1. hexagonal TaWCrC [P-6m2, #187]: DFT (PBE) (remark: doubtful: it includes the strain energy of another functional's geometry) total energy minus that of the P-3m1 configuration in which 0% of pairs are unlike -1.244 meV per atom
2. HfNbAlC [P-3m1], P-3m1 order with 17% unlike pairs: TPSS (remark: doubtful: it includes the strain energy of another functional's geometry) total energy minus that of the P-3m1 configuration in which 0% of pairs are unlike -5.718 meV per atom